First-principles data

| compound | space group | functional | result |
|---|---|---|---|
| Ba₂IrCuIn₄ | Amm2, No. 38 | PBEsol | formation energy from the elements -0.3 eV atom⁻¹ |
| Mg₄Pd₃Zn | R3̄m, No. 166 | r2SCAN | V/N 16 Å³/atom |
| Pd₂AuAl | P4/mmm, No. 123 | HSE12s | density of states N(E) averaged over approximately EF ± 0.2 eV 0.244 states/eV per atom; ⟨vF⟩ 10.48 10⁵ m/s |
| RbCr₅S₈ | C2/m, No. 12 | revTPSS | net magnetization 1.1 μB/atom |